Computed values

Calculations on Sb incorporated on the Sn sublattice (SbSn) in monoclinic Au7AgIn2Sn2 (C2/m, No. 12) (1 in 4) with DFT-PBEsol (remark: doubtful) yield a density of states within about 0.4 eV of the Fermi energy of 0.337 states/eV per atom.
Calculations on As substituting for C (site 4 of 7) in GeSi7C7Sn (R3m) (3.57% As) with GFN1-xTB (tight binding) yield a density of states within about 0.4 eV of the Fermi energy of 0.082 states/eV per atom.
Calculations on orthorhombic ordered Ga0.5Al1.5NSb (Cmm2, No. 35) with DFT-r2SCAN yield a density of states within about 0.4 eV of the Fermi energy of 0.203 states/eV per atom.
With BEEF-vdW, we obtain for W3CoB3 (Cmcm) a density of states within about 0.4 eV of the Fermi energy of 0.429 states/eV per atom.
Calculations on Fe incorporated on the Mn sublattice (FeMn) in cubic MnAl (manganese aluminum) (Pm-3m, No. 221) (1 in 16) with DFT (LDA) yield a density of states within about 0.4 eV of the Fermi energy of 0.979 states/eV per atom, an electron spin polarization in an energy window around EF of -70.25 %, a total spin magnetic moment of the cell of 27.27 Bohr magnetons and a largest local spin magnetic moment μ_spin of 1.991 Bohr magnetons.
Calculations on Ag incorporated on the Pd sublattice (AgPd) (next to 12 Cu) in triclinic Pd3Cu7 (P-1, No. 2) (1 in 9) with HISS yield a density of states within about 0.4 eV of the Fermi energy of 0.202 states/eV per atom.
With WC, we obtain for Ge incorporated on the Sn sublattice (GeSn) in cubic IrSn2 (Fm-3m, No. 225) (12.5% Ge) a density of states within about 0.4 eV of the Fermi energy of 0.445 states/eV per atom.
With r2SCAN+SOC, we obtain for Sc incorporated on the Y sublattice (ScY) in tetragonal LaY2Pd9 (P4/mmm, No. 123) (1 in 4) a density of states within about 0.4 eV of the Fermi energy of 0.437 states/eV per atom.
Calculations on Ru incorporated on the Hf sublattice (RuHf) (15-fold site) in hexagonal Hf5Ge3 (P63/mcm, No. 193) (1 in 20) with DFT-HSE06 yield a density of states within about 0.4 eV of the Fermi energy of 0.398 states/eV per atom.
Calculations on rhombohedral La4Ni3Pb4 (R3, No. 146) with DFT-HSE06 yield a density of states within about 0.4 eV of the Fermi energy of 0.531 states/eV per atom.
With DFT-r2SCAN, we obtain for a neutral Ga-on-Sc antisite defect (GaSc) in hexagonal Sc3FeGa3Sn2 (P-62m, No. 189) (27-atom cell) a density of states within about 0.4 eV of the Fermi energy of 0.327 states/eV per atom.
Calculations on a neutral Cu-on-In antisite defect (CuIn) (10-fold site) in tetragonal CuIn2 (I41/acd, No. 142) (24-atom cell) with r2SCAN+SOC yield a density of states within about 0.4 eV of the Fermi energy of 0.305 states/eV per atom.
With DFT (LDA), we obtain for B substituting for C (site 1 of 4) in Ge7Si5C4 (P1) (1 in 8) a density of states within about 0.4 eV of the Fermi energy of 0.115 states/eV per atom.
With DFT-r2SCAN, we obtain for In substituting for Sb in Zr6CuSb2 (P-62m) (16.7% In) a density of states within about 0.4 eV of the Fermi energy of 0.848 states/eV per atom.
Calculations on Se incorporated on the B sublattice (SeB) in CrB-type nickel monoboride (1 in 12) with DFT-r2SCAN yield a density of states within about 0.4 eV of the Fermi energy of 0.389 states/eV per atom.
With AM05, we obtain for monoclinic LaZrTaN3 (P21/m, No. 11) a density of states within about 0.4 eV of the Fermi energy of 0.326 states/eV per atom.